DFT results

| Formula | Space group | Case | Theory | Remark | Result |
|---|---|---|---|---|---|
| cesium hexafluorohafnate (Cs2HfF6) | P-3m1, #164 | (10-10) surface plane, Cs termination above F, from the bulk band edges | HSE06 | - | electron affinity -0.8 eV |
| CdZn4O5 | I-4m2 | O vacancy, site 4f at 0 0.5 0.06, in the growth that favours it most | r2SCAN with HSE06 band edges | further charges may be stable | formation energy with Fermi level at valence band top (charge +2) -1.63 eV; formation energy with Fermi level at valence band top (charge 0) 0.45 eV |